{"compound": "Pd₃Au₂Sn₂", "space_group": "C2/m", "method": "DFT (r2SCAN)", "remark": "metallic, and in good metals electrons carry most of the heat", "B/G": 8.30, "longitudinal wave velocity [km/s]": 3.28, "shear-wave speed c_s [km/s]": 1.06, "mean sound velocity v_m [km/s]": 1.20, "Θ_D [K]": 138, "κ_ph,min [W/(m·K)]": 0.45}
{"compound": "La₂Au₅Al₃", "space_group": "Ibam", "method": "DFT (r2SCAN)", "DOS(E_F) [per eV per atom]": 0.55}
{"compound": "LiAlSi", "space_group": "F4̄3m", "method": "DFT (r2SCAN)", "hull distance [meV atom⁻¹]": 0.0, "E_coh per atom [eV/atom]": 3.53, "volumetric mass density [g cm⁻³]": 1.99}
{"compound": "Ba4LaSe5", "space_group": "I4/mmm", "method": "r²SCAN+rVV10", "second-order elastic constant C11 [GPa]": 78.2, "second-order elastic constant C12 [GPa]": 47.0, "second-order elastic constant C13 [GPa]": 13.5, "second-order elastic constant C33 [GPa]": 108, "second-order elastic constant C44 [GPa]": 16.6, "second-order elastic constant C66 [GPa]": 49.1}
{"compound": "Na3Mg2IrO6", "space_group": "C2/m", "method": "DFT (r2SCAN)", "largest on-site spin moment (sphere-integrated) [μB]": 0.87}
{"compound": "Fe₂MnGa", "space_group": "Immm", "method": "DFT (r2SCAN)", "relative change in magnetic moment per unit volumetric strain, (dM/M)/(dV/V)": 0.79, "B [GPa]": 118}
{"compound": "Mn₂O(PO₄)", "space_group": "Pnnm", "method": "r²SCAN+U", "largest on-site spin moment (sphere-integrated) [μB]": 4.02, "mean spin splitting ⟨ΔE_s⟩ of the filled bands (topmost 1 eV) [eV]": 0.002, "avg. spin splitting (CBM to CBM + 1 eV) [eV]": 0.003}
{"compound": "Ti₂NbZn₂", "space_group": "P1̄", "method": "DFT (r2SCAN)", "lightness (L*)": 79, "CIE a*": 0.00, "b* value": 1, "CIELAB chroma C*": 1}
{"compound": "PtInGa", "space_group": "Pnma", "method": "DFT (r2SCAN)", "maximum ρλ over the transport axes [×10⁻¹⁶ Ω m²]": 10.4}
{"compound": "BaRe₂O₈", "space_group": "P3̄m1", "method": "r²SCAN+rVV10", "electron density-of-states effective mass [m0]": 2.6, "effective conduction band density of states (300 K) [cm^-3]": 1e+20, "energy offset of the second conduction band from the first [eV]": 0.00, "effective mass (holes) [m0]": 6.1, "valence band DOS mass [m0]": 21, "effective density of states for holes at room temperature [cm^-3]": 2.4e+21}
{"compound": "Ba₄Mn₃ScO₁₂", "space_group": "R3̄m", "method": "r²SCAN+U", "Mn–O nearest-neighbor distance [angstrom]": 1.85, "Sc–O nearest-neighbor distance [angstrom]": 2.09, "Ba–O nearest-neighbor distance [angstrom]": 2.83}
{"compound": "KCrF₆", "space_group": "R3̄", "method": "r²SCAN+U", "Cr NQCC (absolute value) [MHz]": 45.5, "position of the highest-frequency peak in the chromium NQR spectrum [MHz]": 22.7, "EFG tensor eigenvalue V_zz for F [×10²¹ V/m²]": 9.62, "EFG asymmetry (F)": 0.46}
{"compound": "Y₂ScGa₂", "space_group": "C2/m", "method": "DFT (r2SCAN)", "EFG tensor eigenvalue V_zz for Sc [×10²¹ V/m²]": -2.24, "EFG asymmetry (Sc)": 0.34, "Sc NQCC (absolute value) [MHz]": 11.9, "position of the highest-frequency peak in the scandium NQR spectrum [MHz]": 2.52}
{"compound": "Ag₂NiGeS₄", "space_group": "P1", "method": "DFT (r2SCAN)", "second-order elastic constant C24 [GPa]": -1.5, "second-order elastic constant C25 [GPa]": -5.3, "second-order elastic constant C26 [GPa]": 2.0, "second-order elastic constant C34 [GPa]": -1.4, "second-order elastic constant C35 [GPa]": -4.2, "second-order elastic constant C36 [GPa]": 3.0}
{"compound": "MnCu4Au", "space_group": "F-43m", "method": "DFT (r2SCAN)", "DOS(E_F) [per eV per atom]": 0.39}
{"compound": "Rb2Th2S5", "space_group": "Cmce", "method": "r²SCAN+rVV10", "c-axis hole effective mass [m0]": 0.75, "effective hole mass parallel to b [m0]": 0.76}